formula; symmetry; system; functional; remark; result
W; Im-3m; randomly distributed Hf_W substitutional defects, concentration of 3.0 per 100 host sites; LDA on PBEsol geometries; -; g(E_F), electronic density of states per atom at the Fermi level 0.42 states/(eV atom)
TaSi2; P6222; free-standing 1.2 nm thick (10-10) film, 17 atomic layers, both faces Si-terminated and cut 0.66 Å above the next Si layer; PBEsol on rescaled r2SCAN geometries; -; g(E_F), electronic density of states per atom at the Fermi level 0.521 states/(eV atom)
amorphous Ta45Ti30N25; -; melt-quenched; GGA-PBEsol; a learned potential made the glass; total DOS per atom at the Fermi energy 0.69 states/(eV atom)
CuAl2; I4/mcm; randomly distributed Ru_Cu substitutional defects, 6.2 defects per 100 lattice sites, i.e. 19% of the Cu sublattice; GGA-PBEsol; -; g(E_F), electronic density of states per atom at the Fermi level 0.39 states/(eV atom)
HfN; Fm-3m; freestanding [100]-oriented nanowire, 0.62 nm in diameter,, 12-atom Hf6N6 repeat unit; r²SCAN; -; g(E_F), electronic density of states per atom at the Fermi level 0.433 states/(eV atom)
Ni; Fm-3m; freestanding [110]-oriented nanowire, 0.87 nm in diameter,, 14-atom repeat unit; r2SCAN on rescaled PBEsol geometries; -; g(E_F), electronic density of states per atom at the Fermi level 0.963 states/(eV atom)
Ir; Fm-3m; randomly distributed Pd_Ir substitutional defects, concentration of 2.9 per 100 host sites; LDA on PBEsol geometries; -; g(E_F), electronic density of states per atom at the Fermi level 0.89 states/(eV atom)
Ti; P63/mmc; freestanding (0001) thin film (t = 0.23 nm), 1-atom-thick layer; r²SCAN; magnetic here, unlike the bulk, perhaps spuriously; g(E_F), electronic density of states per atom at the Fermi level 1.37 states/(eV atom)
Ta2Si; I4/mcm; freestanding (110) thin film (t = 0.73 nm), atomic layers: 7, termination: Ta on Si (both surfaces), as-cut outer layer spacing: 0.75 Å; PBEsol on rescaled r2SCAN geometries; -; g(E_F), electronic density of states per atom at the Fermi level 0.555 states/(eV atom)
non-crystalline Ti60B15N25; -; generated by melt quenching; GGA-PBEsol; "some light atoms bonded to each other; a learned potential made the glass"; total DOS per atom at the Fermi energy 0.63 states/(eV atom)
amorphous Ti54Si36O10; -; melt-quenched; GGA-PBEsol; a learned potential made the glass; total DOS per atom at the Fermi energy 0.71 states/(eV atom)
TiSi2; Cmcm; freestanding [001]-oriented nanowire, 0.95 nm in diameter,, 18-atom Ti6Si12 repeat unit; r²SCAN; "magnetic here, unlike the bulk, perhaps spuriously; its moments gain little, and may vanish with more k-points"; g(E_F), electronic density of states per atom at the Fermi level 0.378 states/(eV atom)
HfSi2; Cmcm; freestanding (010) thin film (t = 0.97 nm), atomic layers: 6, termination: Si on Hf (both surfaces), as-cut outer layer spacing: 2.10 Å; RPBE on rescaled r2SCAN geometries; -; g(E_F), electronic density of states per atom at the Fermi level 0.719 states/(eV atom)
non-crystalline Ti45B30N25; -; generated by melt quenching; GGA-PBEsol; "some light atoms bonded to each other; a learned potential made the glass"; total DOS per atom at the Fermi energy 0.44 states/(eV atom)
NiSi; Pnma; randomly distributed Al_Si substitutional defects, 3.1 defects per 100 lattice sites, i.e. 6% of the Si sublattice; LDA on PBEsol geometries; -; g(E_F), electronic density of states per atom at the Fermi level 0.25 states/(eV atom)
Al3Hf; I4/mmm; free-standing 0.81 nm diameter [100] nanowire, D022 structure, 12 atoms per repeat, as Al9Hf3; r²SCAN; "magnetic here, unlike the bulk, perhaps spuriously; functionals differ widely on its moments; another spin state competes"; g(E_F), electronic density of states per atom at the Fermi level 0.515 states/(eV atom)